When the (310) surface of HfRh3B (Pm-3m) is calculated with r2SCAN+rVV10, the γ_surf is 2.66 J m-2.